DFT results

Q: What does PBE0-D3(BJ)//ωB97X-D3(BJ) give for Cl⁻ production by DEA to gas-phase OsOCl with OsO as the neutral fragment (remark: not checked against measurements; a ground state's spin is unsure; lacks the spin-orbit correction)?
A: The thermochemical reaction threshold ΔE(0 K) is 0.93 eV.

Task: estimate the LAK on r2SCAN geometries result for an O atom (bonded to 2 In and 1 Ga; 3.40 Å from the defect) at an O vacancy holding one H (charge +1; as H on metal; the missing O was bonded to 1 In, 1 Ga and 1 Zn; nearest metals Ga at 1.8 Å, Zn at 2.1 Å, In at 2.4 Å, Zn at 3.0 Å and Ga at 3.5 Å) in InGaZnO₄ in the amorphous phase (remark: such values missed their lab check; a learned potential made the glass; includes a lasting rearrangement of the glass).
Answer: oxygen-17 quadrupolar coupling C_Q 6.20 MHz